We ran DFT (LDA) on a neutral Se vacancy in rock-salt LaSe [Fm-3m] (32-atom cell) and found that its density of states within about 0.4 eV of the Fermi energy is 0.633 states/eV per atom.

We ran DFT-PBE on the AlB2-type zirconium diboride(11-20) surface (slab thickness = 7.8 Å) (remark: doubtful: it includes the strain energy of another functional's geometry) and found that its surface energy γ is 3.41 J/m².